At the r2SCAN molecular dynamics level, the recoil ejection of Zn from the surface of rearranged form of amorphous InGaZnO4 with OH, then modified (added HF: 3.4 per nm²) (kick along the outward normal to the Zn atom, which has 3 Zn-O and 1 Zn-F bonds to the surface and lies 1.29 Å below the highest atom, 1.16 nm² cell at 0 K, one trajectory after a recoil of 10.38 eV, the departing fragment being the kicked atoms with any ligands that hung on them, less any that have broken away) (remark: may be off, as the trajectory didn't conserve energy well; a learned potential made the glass) shows a M_frag (atomic spheres) at 194.8 fs of 0.00 μ_B, a M_frag (atomic spheres) at 221.8 fs of 0.00 μ_B, a M_frag (atomic spheres) at 251.83 fs of 0.00 μ_B and a M_frag (atomic spheres) at 285.1 fs of 0.00 μ_B. At the DFT-HSE06 level, O on C's site near the interface of SiO2 on the polar faces of 4H-SiC (3.6 Å into the 4H-SiC from interface 2, the C face, (000-1), of 4H-SiC against SiO2, at a site bonded to 4 Si) (remark: one site in one model; a metastable level; this method missed its lab check) shows a thermodynamic charge-state transition energy (+1/0) measured from the valence band top of amorphous SiO₂ of 3.76 eV and a trap depth below the conduction band of amorphous SiO₂, +1/0 transition of 3.71 eV. At the level of a mean-field microkinetic model on optB88-vdW//rev-vdW-DF2 (worse than guessing on published processes), thermal ALD of Cu on Cu(111) from Cu(hfac)2, then CH3CH2OH (doses: 10 Pa for 2 s then 100 Pa for 10 s, with 5 s purges, hfac: hexafluoroacetylacetonate) (remark: this model missed its lab check; the precursor already loosens a ligand as it lands; the model has no sink for the precursor's carbon, so any that stays limits growth; self-limited growth) shows a net Cu growth per cycle at 100 °C of 1.4 atoms/nm². At the DFT (LDA) level, polar orthorhombic (Pca21) Hf0.5Zr0.5O2 with Er on 6.25% of the cation sites and compensating vacancies on 1.56% of the O sites ((001) film at 0% biaxial strain, one quasi-random Hf15Zr15Er2O63 cell, uniform polarization reversal with the polar and spacer layers swapping roles) (remark: the same calculation in r2SCAN+rVV10 missed its lab check; real films switch at far lower fields) shows an intrinsic coercive field from the maximum slope of the switching path, forward of 9.9 MV/cm and a homogeneous-switching coercive field from the path's steepest slope, backward of 7.9 MV/cm. At the r2SCAN+rVV10 level, isolated Mg_ad on H:Ge(100)-(2×1) (one Ge–H bond per dimer atom) shows a shortest distance to an H atom at the most stable adsorption site of 3.04 angstrom, an adsorption height at the most stable site, measured from the clean surface's topmost atom of -0.30 angstrom, a Bader charge in the most favourable adsorption site of 0.52 e and an absolute Hirshfeld spin moment of the adatom at its most stable site of 0.00 μ_B. According to DFT-HSE06, Hf on Ga's site in zinc-blende GaP (space group F-43m) (in its lowest form at each charge) (remark: not checked against measurements) has a variation in defect formation energy with Fermi level at the top of the valence band, charge state -1, isotropic volume change of -1.5% of 90 meV, a variation in defect formation energy with Fermi level at the top of the valence band, charge state -1, isotropic volume change of +1.5% of -88 meV, a formation energy at -1% strain under [110] uniaxial stress relative to the unstrained crystal, charge state -1, energetically most favourable orientation, Fermi level at the valence band maximum of -32 meV and a formation energy at +1% strain under [110] uniaxial stress relative to the unstrained crystal, charge state -1, energetically most favourable orientation, Fermi level at the valence band maximum of -71 meV. According to r2SCAN ΔSCF on r2SCAN+rVV10 geometries, a Cl atom (bonded to 2 Ga) of intact adsorbed Ga2Cl6 on α-cristobalite SiO₂(101) surface with 4.9 single silanol groups per nm² (coverage = 0.61/nm2) (remark: its lab check passed, but had no case like this; partly dissociated, with a bond stretched by over 18%) has an EB(Cl 2p3/2) (adsorbate-free surface E_vac = 0, calibrated to one experimental line) of 205.91 eV. According to DFT-r2SCAN, O migration by the interstitial mechanism in Ta5N6 (space group P63/mcm) (at the highest saddle for diffusion in three dimensions, O next to 3 Ta and 4 N, host N displaced off the lattice sites) (remark: the real crystal is probably full of vacancies, unlike this ideal one) has a lower local-mode energy ħω_⊥ of oxygen transverse to the path (frozen host) of 95 meV and a higher vibrational energy ħω of O perpendicular to the migration path (host atoms fixed) of 103 meV. At the DFT-PBEsol level, an isolated In adatom on Cl-covered Si(111) (Cl bound 1:1 to the top-layer Si atoms) (remark: the same calculation in r2SCAN+rVV10 missed its lab check on metal adatoms) shows an adatom binding energy relative to the free atom (negative = bound) of -1.775 eV. At the DFT-r2SCAN level, scandium and vanadium co-doped tetragonal-phase ZrO₂ (P42/nmc), at 9.38% and 9.38% of cation sites, respectively (relaxed lattice parameters and positions (zero stress), one Zr₂₆Sc₃V₃O₆₄ SQS, no configurational averaging) (remark: the same calculation in r2SCAN+rVV10 missed its lab check) shows a ΔE relative to the polar Pca2_1 phase of -31.1 meV per formula unit. According to r2SCAN+rVV10, a single S adatom on the Al(111) surface has a shortest interatomic distance to Al at the top of the lowest hopping barrier of 2.28 angstrom, a vertical distance above the clean surface's outermost atom at the saddle of the minimum-barrier hop of 1.70 angstrom and an adatom spin moment magnitude (Hirshfeld) at the lowest-barrier hopping saddle point of 0.00 μ_B. According to r2SCAN on r2SCAN+rVV10 geometries, intact adsorbed SiH3(NEt2) on Ru(0001), with a quarter layer of O in hcp hollows (2×2) (coverage 0.99 per nm²) (remark: at best metastable, as a reacted form is lower) has a work function with the adsorbate present of 4.32 eV. At the DFT-HSE06 level, the W interstitial in gallium(III) nitride (GaN) (charge +1, spin 1/2, about Cs symmetry, nucleus: Ga with 4 N at 1.88 to 1.96 Å, 3.51 Å from the atom with the most spin) (remark: the isotropic part lacks core polarization) shows an A_iso(⁶⁹Ga) of 56.1 MHz and a ⁶⁹Ga anisotropic hyperfine parameter b (A∥ = a + 2b) of 2.74 MHz. At the LC-ωPBE-D3(BJ)/SMD//B3LYP-D4 level, the cleavage of the Si–O bond in the Al silicate model cluster Si(OH)₃-OAl(OH)₂(H₂O) by aqueous HF (associative attack at 1 molar etchant, with 3 more water molecules included explicitly) (remark: this method missed its lab check; the change with temperature is unreliable; the metal has fewer neighbors than in many solids, so may react far more easily than its film; the metal may hold too few waters; forms with a further bridge, which can be much lower, were left out) shows a base-10 logarithm of the per-bond Eyring rate in s⁻¹ at 80 °C and an etchant concentration of 1 mol L⁻¹ of 5.6. At the rev-vdW-DF2 level, the band of the O-H stretch of hydrogen-bonded OH bonded to two Hf (one mode per cell) at the reacting site after the step N-H* + SiMe3(NMe2) → N-SiMe3* + HNMe2 on aminated monoclinic HfO₂(001) with 3.8 bridging NH₂ and 3.8 bridging OH per square nanometre (1.1 nm² per periodic cell) (remark: not checked against measurements; the product may have lower forms) shows an IIR per cell (E ⊥ surface) of 4.0 km/mol. According to DD-PBE0 on HSE06 geometries, Ni on Si's site in zinc-blende SiGe (space group F-43m) (an ordered alloy, charge -2, spin 1, about C3v symmetry, nucleus: Ge with 1 Ni at 2.33 Å and 3 Si at 2.37 Å, 2.33 Å from the atom with the most spin) has a local spin population from Voronoi analysis of 0.009 electrons.